{"compound": "AlGa₃N₄", "space_group": "No. 215", "system": "+0.5% strain applied along the [111] axis", "method": "PET-OMAD-S (machine-learned potential)", "energy relative to the unstrained structure [meV per atom]": 0.278, "uniaxial stress σ (positive in tension) [GPa]": 1.664}
{"compound": "CdZn3S4", "space_group": "P3m1", "system": "-1.5% biaxial strain in the (0001) plane", "method": "PET-OMat-S+D3(BJ) (machine-learned potential)", "energy relative to the unstrained structure [meV per atom]": 3.873, "average of the two in-plane principal stresses (tension taken as positive) [GPa]": -2.019}
{"compound": "Au₅Sb", "space_group": "No. 155", "system": "+1.6% equibiaxial strain in (0001), other strain components zero", "method": "PET-OMat-S (machine-learned potential)", "energy relative to the unstrained structure [meV per atom]": 6.905, "average of the two in-plane principal stresses (tension taken as positive) [GPa]": 3.413}
{"compound": "Ti2Co3Al3", "space_group": "P-4m2", "system": "-1.5% biaxial strain in the (001) plane", "method": "EAM (force field)", "energy relative to the unstrained structure [meV per atom]": 2.558, "average of the two in-plane principal stresses (tension taken as positive) [GPa]": -1.902}
{"compound": "Ge₃Si₅", "space_group": "No. 38", "system": "biaxially strained by +3% in the (001) plane", "method": "r2SCAN meta-GGA", "energy relative to the unstrained structure [meV per atom]": 18.67, "average of the two in-plane principal stresses (tension taken as positive) [GPa]": 4.626}
{"compound": "1T-HfS2", "space_group": "P-3m1", "system": "-1% biaxial strain in the (0001) plane", "method": "DFT-LDA", "energy relative to the unstrained structure [meV per atom]": 2.388, "average of the two in-plane principal stresses (tension taken as positive) [GPa]": -1.913}
{"compound": "tellurium-I", "system": "+2.4% strain along the [11̄00] axis, no transverse cell relaxation", "method": "MACE-MPA-0+D3(BJ) (machine-learned potential)", "remark": "doubtful: it relaxed to a cell whose proportions differ from the given one's by over 8%", "energy relative to the unstrained structure [meV per atom]": 3.216, "uniaxial stress σ (positive in tension) [GPa]": 1.352}
{"compound": "CLi", "space_group": "No. 71", "system": "+2.4% equibiaxial strain in (001), other strain components zero", "method": "CHGNet 0.3.0+D3(BJ) (machine-learned potential)", "energy relative to the unstrained structure [meV per atom]": 4.910, "average of the two in-plane principal stresses (tension taken as positive) [GPa]": 2.760}
{"compound": "SnO", "system": "sheet, +1% uniaxial strain along a shortest lattice vector", "method": "MS2", "energy relative to the unstrained structure [meV per atom]": -0.013, "in-plane uniaxial stress (+ tensile, − compressive) [N/m]": -0.016}
{"compound": "hexagonal cadmium telluride", "space_group": "No. 186", "system": "+1% strain applied along the [11̄00] axis", "method": "PET-OMat-S+D3(BJ) (machine-learned potential)", "energy relative to the unstrained structure [meV per atom]": 0.371, "uniaxial stress σ (positive in tension) [GPa]": 0.344}
{"compound": "GeN₈Si₅", "space_group": "No. 6", "system": "biaxially strained by -3.6% in the (001) plane", "method": "MACE-MPA-0+D3(BJ) (machine-learned potential)", "energy relative to the unstrained structure [meV per atom]": 41.29, "average of the two in-plane principal stresses (tension taken as positive) [GPa]": -17.79}
{"compound": "Ge₄Ni₂PdPt", "space_group": "No. 6", "system": "-2% strain applied along the [001] axis", "method": "MACE-MPA-0 (machine-learned potential)", "energy relative to the unstrained structure [meV per atom]": 1.676, "uniaxial stress σ (positive in tension) [GPa]": -1.742}
{"compound": "tetragonal copper cadmium germanium selenide", "system": "biaxially strained by -0.75% in the (110) plane", "method": "PET-OMAD-S (machine-learned potential)", "energy relative to the unstrained structure [meV per atom]": 0.817, "average of the two in-plane principal stresses (tension taken as positive) [GPa]": -0.785}
{"compound": "GaO₈P₂Sc", "space_group": "No. 81", "system": "biaxially strained by -2% in the (001) plane", "method": "DFT (PBE)", "remark": "doubtful: it includes the strain energy of another functional's geometry", "energy relative to the unstrained structure [meV per atom]": 2.918}
{"compound": "MgS₂Sn", "system": "nanosheet, uniaxial strain ε_xx = +4%, x ∥ shortest lattice vector", "method": "r2SCAN meta-GGA", "energy relative to the unstrained structure [meV per atom]": 5.782, "in-plane uniaxial stress (+ tensile, − compressive) [N/m]": 1.322}
{"compound": "Ge₂SSe", "system": "nanosheet, uniaxially strained in-plane by +2%, normal to a shortest lattice vector", "method": "DFT (PBEsol)", "energy relative to the unstrained structure [meV per atom]": 0.759, "in-plane uniaxial stress (+ tensile, − compressive) [N/m]": 0.307}